Q: What does r²SCAN give for ordered Mg0.5Cd0.5S (I4_1/amd, No. 141) (at 300 K)?
A: The median MFP of heat-carrying phonons is 81 nm, the v_median of heat-carrying phonons is 2.9 km s⁻¹ and the τ_median of heat-conducting phonons is 30 ps.

Q: What does r²SCAN give for Rb2NaRhF6 (Fm-3m) (at 300 K)?
A: The median MFP of heat-carrying phonons is 18 nm, the v_median of heat-carrying phonons is 2.1 km s⁻¹ and the τ_median of heat-conducting phonons is 6.7 ps.

Task: estimate the r2SCAN+rVV10 result for ordered InSb0.125As0.875 (F-43m, No. 216) (at 300 K).
Answer: median MFP of heat-carrying phonons 330 nm, v_median of heat-carrying phonons 2.2 km s⁻¹ and τ_median of heat-conducting phonons 190 ps

Q: What does r²SCAN give for Ca6N5V (P6_3/mcm, No. 193) (at 300 K)?
A: The median MFP of heat-carrying phonons is 9.1 nm, the v_median of heat-carrying phonons is 3.6 km s⁻¹ and the τ_median of heat-conducting phonons is 2.2 ps.